{"compound": "PbGeO2", "space_group": "#8", "method": "rev-vdW-DF2", "mass density [g/cm^3]": 7.368, "nearest-neighbor distance averaged over all atoms [angstrom]": 1.999, "unit-cell parameter a [angstrom]": 4.974, "unit-cell parameter b [angstrom]": 4.861, "c-axis lattice parameter [angstrom]": 11.63, "conventional unit-cell parameter β [deg]": 91.32}
{"compound": "Y2Ga2AlN5", "space_group": "#119", "method": "GGA-PBEsol", "mass density [g/cm^3]": 5.075, "nearest-neighbor distance averaged over all atoms [angstrom]": 2.023, "unit-cell parameter a [angstrom]": 3.375, "c-axis lattice parameter [angstrom]": 23.80, "Y-site bond length averaged over the 4 nearest neighbours [angstrom]": 2.209}
{"compound": "Cu4In3AlO8", "space_group": "#10", "method": "GGA-PBEsol", "mass density [g/cm^3]": 6.151, "nearest-neighbor distance averaged over all atoms [angstrom]": 1.899, "unit-cell parameter a [angstrom]": 5.562, "unit-cell parameter b [angstrom]": 3.182, "c-axis lattice parameter [angstrom]": 11.50, "conventional unit-cell parameter β [deg]": 90.41}
{"compound": "InScO3", "space_group": "P63/mmc", "method": "GGA-PBEsol", "mass density [g/cm^3]": 5.398, "nearest-neighbor distance averaged over all atoms [angstrom]": 2.082, "unit-cell parameter a [angstrom]": 3.431, "c-axis lattice parameter [angstrom]": 12.54, "Sc-site bond length averaged over the 5 nearest neighbours [angstrom]": 2.032}
{"compound": "In2NP", "space_group": "#156", "method": "GGA-PBE", "mass density [g/cm^3]": 5.453, "nearest-neighbor distance averaged over all atoms [angstrom]": 2.292, "unit-cell parameter a [angstrom]": 3.872, "c-axis lattice parameter [angstrom]": 6.441, "average first-shell bond length around the In site [angstrom]": 2.341}
{"compound": "CSiO4", "space_group": "#4", "method": "GGA-PBEsol", "mass density [g/cm^3]": 2.921, "nearest-neighbor distance averaged over all atoms [angstrom]": 1.454, "unit-cell parameter a [angstrom]": 4.471, "unit-cell parameter b [angstrom]": 4.269, "c-axis lattice parameter [angstrom]": 6.199, "conventional unit-cell parameter β [deg]": 90.20}
{"compound": "ScB5N6", "space_group": "#155", "method": "PBE+D3(BJ)", "mass density [g/cm^3]": 2.693, "nearest-neighbor distance averaged over all atoms [angstrom]": 1.507, "unit-cell parameter a [angstrom]": 4.620, "c-axis lattice parameter [angstrom]": 18.32, "Sc-site bond length averaged over the 3 nearest neighbours [angstrom]": 1.945}
{"compound": "zinc-blende Si0.5Ge0.5", "space_group": "#216", "system": "-0.5% biaxial strain in the (001) plane", "method": "GGA-PBEsol", "mass density [g/cm^3]": 3.963, "nearest-neighbor distance averaged over all atoms [angstrom]": 2.393, "minimum distance from Ge to its nearest neighbors [angstrom]": 2.393, "maximum first-shell bond length around germanium [angstrom]": 2.393, "strain perpendicular to the (001) plane [%]": 0.379}
{"compound": "Au2GeP2", "space_group": "Cmcm", "method": "GGA-PBE", "mass density [g/cm^3]": 8.670, "nearest-neighbor distance averaged over all atoms [angstrom]": 2.343, "unit-cell parameter a [angstrom]": 3.176, "unit-cell parameter b [angstrom]": 11.34, "c-axis lattice parameter [angstrom]": 11.25, "Ge-site bond length averaged over the 9 nearest neighbours [angstrom]": 3.199}
{"compound": "Cu2InN", "space_group": "#63", "method": "GGA-PBE", "mass density [g/cm^3]": 6.018, "nearest-neighbor distance averaged over all atoms [angstrom]": 2.093, "unit-cell parameter a [angstrom]": 3.684, "unit-cell parameter b [angstrom]": 20.98, "c-axis lattice parameter [angstrom]": 3.655, "Cu-site bond length averaged over the 2 nearest neighbours [angstrom]": 1.883}
{"compound": "Ge3N4 (trigermanium tetranitride)", "space_group": "#220", "system": "-2.4% uniaxial strain along [110]", "method": "GGA-PBEsol", "mass density [g/cm^3]": 5.818, "nearest-neighbor distance averaged over all atoms [angstrom]": 1.840, "minimum distance from N to its nearest neighbors [angstrom]": 1.836, "maximum first-shell bond length around nitrogen [angstrom]": 1.849, "average strain perpendicular to the loading direction [%]": 0.661, "measured": "unstrained Ge3N4 (phase not stated): density 5.25 g/cm³ (300 K)"}
{"compound": "W2Zr2S5Se3", "space_group": "#156", "method": "PBE+D3(BJ)", "mass density [g/cm^3]": 6.468, "nearest-neighbor distance averaged over all atoms [angstrom]": 2.526, "unit-cell parameter a [angstrom]": 3.384, "Zr-site bond length averaged over the 6 nearest neighbours [angstrom]": 2.534}
{"compound": "ordered Hg0.5Zn0.5Te", "space_group": "#31", "method": "rev-vdW-DF2", "mass density [g/cm^3]": 5.980, "nearest-neighbor distance averaged over all atoms [angstrom]": 2.650, "unit-cell parameter a [angstrom]": 4.334, "unit-cell parameter b [angstrom]": 5.127, "c-axis lattice parameter [angstrom]": 13.03, "Hg-site bond length averaged over the 3 nearest neighbours [angstrom]": 2.802}
{"compound": "TaMoC2", "space_group": "#187", "method": "GGA-PBEsol", "mass density [g/cm^3]": 10.14, "nearest-neighbor distance averaged over all atoms [angstrom]": 2.095, "unit-cell parameter a [angstrom]": 3.629, "c-axis lattice parameter [angstrom]": 4.320, "Mo-site bond length averaged over the 5 nearest neighbours [angstrom]": 2.121}
{"compound": "Ba2TaOsO6", "space_group": "P4/mmm", "method": "GGA-PBEsol", "mass density [g/cm^3]": 9.333, "nearest-neighbor distance averaged over all atoms [angstrom]": 2.154, "unit-cell parameter a [angstrom]": 4.055, "c-axis lattice parameter [angstrom]": 8.026, "Os-site bond length averaged over the 6 nearest neighbours [angstrom]": 2.035}
{"compound": "ordered Si0.5Sn0.5", "space_group": "#186", "method": "GGA-PBE", "mass density [g/cm^3]": 4.368, "nearest-neighbor distance averaged over all atoms [angstrom]": 2.623, "unit-cell parameter a [angstrom]": 4.276, "c-axis lattice parameter [angstrom]": 7.048, "closest interatomic contact involving tin [angstrom]": 2.623}
{"compound": "ordered Ga0.25Al0.75N", "space_group": "#26", "system": "Pmc21 order with 33% unlike pairs", "method": "GGA-PBE", "mass density [g/cm^3]": 3.932, "nearest-neighbor distance averaged over all atoms [angstrom]": 1.908, "unit-cell parameter a [angstrom]": 3.151, "unit-cell parameter b [angstrom]": 10.91, "c-axis lattice parameter [angstrom]": 5.081}
{"compound": "Ta2Nb4C3", "space_group": "#12", "system": "C2/m order with 44% unlike pairs", "method": "r²SCAN", "mass density [g/cm^3]": 10.13, "nearest-neighbor distance averaged over all atoms [angstrom]": 2.192, "unit-cell parameter a [angstrom]": 11.31, "unit-cell parameter b [angstrom]": 3.128, "c-axis lattice parameter [angstrom]": 7.346, "conventional unit-cell parameter β [deg]": 103.9}
{"compound": "SnCSi2O8", "space_group": "#6", "method": "GGA-PBEsol", "mass density [g/cm^3]": 4.057, "nearest-neighbor distance averaged over all atoms [angstrom]": 1.618, "unit-cell parameter a [angstrom]": 4.330, "unit-cell parameter b [angstrom]": 2.907, "c-axis lattice parameter [angstrom]": 10.24, "conventional unit-cell parameter β [deg]": 91.29}
{"compound": "NiMn", "space_group": "#187", "method": "GGA-PBEsol", "remark": "not the ground state; doubtful", "mass density [g/cm^3]": 9.184, "nearest-neighbor distance averaged over all atoms [angstrom]": 2.434, "unit-cell parameter a [angstrom]": 2.434, "c-axis lattice parameter [angstrom]": 4.004, "Mn-site bond length averaged over the 12 nearest neighbours [angstrom]": 2.440}
{"compound": "In4GaYN6", "space_group": "#8", "method": "r²SCAN", "mass density [g/cm^3]": 6.368, "nearest-neighbor distance averaged over all atoms [angstrom]": 2.079, "unit-cell parameter a [angstrom]": 6.124, "unit-cell parameter b [angstrom]": 10.59, "c-axis lattice parameter [angstrom]": 5.643, "conventional unit-cell parameter β [deg]": 90.03}
{"compound": "ordered PbS0.5Te0.5", "space_group": "#6", "method": "GGA-PBEsol", "mass density [g/cm^3]": 7.719, "nearest-neighbor distance averaged over all atoms [angstrom]": 2.881, "unit-cell parameter a [angstrom]": 4.480, "unit-cell parameter b [angstrom]": 4.361, "c-axis lattice parameter [angstrom]": 6.321, "conventional unit-cell parameter β [deg]": 90.66}
{"compound": "Zn3S2Se", "space_group": "P2/m", "method": "GGA-PBEsol", "mass density [g/cm^3]": 5.451, "nearest-neighbor distance averaged over all atoms [angstrom]": 2.407, "unit-cell parameter a [angstrom]": 6.478, "unit-cell parameter b [angstrom]": 3.589, "c-axis lattice parameter [angstrom]": 8.893, "conventional unit-cell parameter β [deg]": 91.40}
{"compound": "MnCo2Ge", "space_group": "Fm-3m", "method": "GGA-PBE", "mass density [g/cm^3]": 8.658, "nearest-neighbor distance averaged over all atoms [angstrom]": 2.482, "unit-cell parameter a [angstrom]": 5.732, "Mn-site bond length averaged over the 8 nearest neighbours [angstrom]": 2.482, "measured": "a = 5.743 Å (L2_1 Heusler, bulk)"}